{"formula": "Ti3Te4", "sg": "C2/m, monoclinic", "case": "(110)-oriented surface, 3.6 Å slab", "xc": "PBEsol", "density of states within about 0.2 eV of the Fermi level [states/eV per atom]": 1.909}